DFT results

- BaMn2Fe4O11 (space group P63/mmc): r²SCAN+U total magnetic moment per atom 0.2 μ_B/atom
- trigonal BaSiTeO6 (space group #149): r²SCAN total magnetic moment per atom 0.0 μ_B/atom